Computed values

Substitutional Tc on the Hf site in baddeleyite-type HfO2 (charge -1, spin 1, about C1 symmetry, nucleus: Hf with 7 O at 2.04 to 2.24 Å, 3.33 Å from the atom with the most spin) was studied in PBEsol on HSE06 geometries (remark: hardly checked against measurements for such a metal; the isotropic part lacks core polarization), where its isotropic ¹⁷⁷Hf hyperfine coupling a equals 7.58 MHz and its axial ¹⁷⁷Hf hyperfine coupling b (A∥ = a + 2b) equals 0.41 MHz. Within DD-PBE0 on HSE06 geometries, the complex formed by substitutional N on the O site and substitutional Al on the Si site in zircon-type HfSiO4 (charge +1, spin 1/2, about C1 symmetry, nucleus: Hf with 7 O at 2.01 to 2.43 Å and 1 N at 2.15 Å, 2.15 Å from the atom with the most spin) (remark: this charge is never the stable one; the isotropic part lacks core polarization) is found to have an isotropic ¹⁷⁷Hf hyperfine coupling a of -14.8 MHz and an axial ¹⁷⁷Hf hyperfine coupling b (A∥ = a + 2b) of -0.77 MHz. Within PBEsol on HSE06 geometries, the complex formed by substitutional Y on the Hf site and substitutional Al on the Hf site in ordered Hf0.5Zr0.5O2 (Pc) (polar orthorhombic phase, Hf and Zr in alternate (001) planes, charge -1, spin 1/2, about C1 symmetry, nucleus: Hf with 7 O at 2.06 to 2.22 Å, 3.63 Å from the atom with the most spin) (remark: this charge is never the stable one; the isotropic part lacks core polarization) is found to have an isotropic ¹⁷⁷Hf hyperfine coupling a of -9.71 MHz and an axial ¹⁷⁷Hf hyperfine coupling b (A∥ = a + 2b) of 0.23 MHz.